DFT results

[r2SCAN+rVV10 with HSE06 band edges] Ru₅Si₃(010)/CaHI(001) stack (remark: this method failed a lab check: a barrier's change between two metals on one substrate): n-type Schottky barrier height = 1.06 eV, p-type Schottky barrier height = 2.86 eV
[r2SCAN+rVV10] ZrO₂(001) (tetragonal zirconia type)/V(110) interface: interfacial distance = 1.29 Å
[r²SCAN] wurtzite ZnO [P6₃mc, No. 186]: density ρ = 5.72 g cm⁻³, decomposition energy ΔE_d (compound minus competing phases) = -971 meV atom⁻¹, cohesive energy of the solid = 3.79 eV/atom; vs experimental value: density 5.6 g/cm³ (zincite, synthetic), cohesive energy 728.18 kJ/mol (enthalpy of atomisation at 298.15 K)
[r2SCAN+rVV10 with HSE06 band edges] Pbcn Mo2C(010) on P42/mnm TiO2(110), fit 2 (remark: this method failed a lab check: a barrier's change between two metals on one substrate): n-type Schottky barrier height = 0.492 eV, p-type Schottky barrier height = 2.88 eV
[r2SCAN+rVV10] Pm-3m RuAl(110) on F-43m ZnS(110): shortest interfacial contact distance = 2.32 Å, interface dipole barrier = 0.325 eV
[r2SCAN+rVV10] IrO₂(110) on NiSi(111): work of separation = 3.05 J m-2, shortest interfacial contact distance = 1.64 Å, contact potential difference Φ(film) − Φ(substrate) = 1.18 eV
[r2SCAN+rVV10] Sr(0001) on YNi₂(111): shortest interfacial contact distance = 2.89 Å
[r2SCAN+rVV10] KF(100) on tetragonal HfO₂(001): work of separation = 0.504 J m-2, shortest interfacial contact distance = 2.79 Å, interface dipole barrier = -1.74 eV
[r2SCAN+rVV10 with HSE06 band edges] Ti₂O(101̄0)/P₂O₅(100) stack (remark: this method failed a lab check: a barrier's change between two metals on one substrate): n-type Schottky barrier height = 1.63 eV, p-type Schottky barrier height = 5.97 eV
[r²SCAN] TiMg₂O₄ [Cmmm, No. 65]: V/N = 10.7 Å^3/atom
[r²SCAN] Be₃V₂Si [P6₃/mmc, No. 194]: magnetic moment = 0.00 μB/atom
[r2SCAN+rVV10] Fm-3m Pt(111) on Pnma P2O5(100): shortest interfacial contact distance = 2.41 Å, interface dipole barrier = 0.611 eV
[r2SCAN+rVV10] MoO₃(100) on ε-GaSe(0001): work of separation = 0.180 J m-2, shortest interfacial contact distance = 3.11 Å, interface dipole barrier = 1.32 eV
[r²SCAN] Fe₂EuBaO₅ [P4/mmm, No. 123]: V/N = 13.0 Å^3/atom
[r2SCAN+rVV10] P42/mnm RuO2(101) on P63/mmc Ti2AlC(0001): work of separation = 5.88 J m-2, shortest interfacial contact distance = 1.90 Å, contact potential difference Φ(film) − Φ(substrate) = 0.489 eV
[r2SCAN+rVV10] VS₂/1L-WS₂: unrelaxed W_sep = 0.317 J m-2, interlayer distance = 3.30 Å, contact work function = 5.63 eV, VL shift on addition of the two-dimensional layer = -0.197 eV